DFT results

Within r2SCAN+rVV10, the reaction [C4H9O3P]H* + HfCp2Me2 → [C4H9O3P]Hf(C5H5)2Me* + CH4 (HfCp2Me2 = bis(cyclopentadienyl)dimethylhafnium) at a full inhibitor layer of butylphosphonic acid (bound by BuPO3H2 + OH* → PC4H10O3* + H2O; 3.4 per nm²), less one molecule per cell, on a-SiO2 slab with 4.1 surface OH per nm² (simulation cell cross-section 1.45 nm²) (remark: one patch of a glass that a learned potential made; the slab has a lower form) is found to have a reacting H-C distance at the transition state of 1.71 Å, a reacting Hf-O distance at the transition state of 2.45 Å, a reacting O-H distance at the transition state of 1.01 Å and a reacting Hf-C distance at the transition state of 2.41 Å.